DFT results

Sr2ZrHfO6 (space group P4/mbm)
functional: PBEsol
energy relative to the I4/m order: 0.118 meV/atom

strontium zirconium tin oxide Sr2ZrSnO6 (space group P4/mcc)
functional: PBE
energy relative to the I4/m order: 7.245 meV/atom